First-principles data

With HSE06, we obtain for tetragonal GdLiCl₄ (I4₁/a) a calculated energy band gap of 5.82 eV.

With r²SCAN, we obtain for orthorhombic AlNiYB (Cmcm) a calculated energy band gap of 0.00 eV.

Calculations on tetragonal ZrBa₂S₄ (I4/mmm) with DD-r2SCANH with spin-orbit coupling yield a calculated energy band gap of 1.76 eV.

Calculations on witherite (barium carbonate) (Pnma) with GGA-PBE yield a calculated energy band gap of 4.65 eV.

With r2SCAN+U, we obtain for triclinic RuTiMn₂O₆ (P1) a calculated energy band gap of 0.26 eV.

Calculations on chalcopyrite copper aluminium ditelluride with DD-RSH-CAM with spin-orbit coupling yield a calculated energy band gap of 2.35 eV. When it is measured, the band gap is 2.06 eV (approximate).

With GGA-PBE, we obtain for Sr2MgBi2 (Ibam) a calculated energy band gap of 0.62 eV.

With r2SCAN+U, we obtain for orthorhombic FeMnO₂ (Pnma) a calculated energy band gap of 0.62 eV.

Calculations on rhombohedral Au₃Cs₃As₂ (R-3m) with DD-r2SCANH with spin-orbit coupling yield a calculated energy band gap of 2.08 eV.

With r²SCAN, we obtain for monoclinic Mn₃Cu₄O₈ (P2/m) a calculated energy band gap of 0.21 eV.

Calculations on hexagonal In₉Co₂Cs (P6/mmm) with r²SCAN yield a calculated energy band gap of 0.00 eV.

With r2SCANh, we obtain for tetragonal CaSrAs (I4/mmm) a calculated energy band gap of 0.50 eV.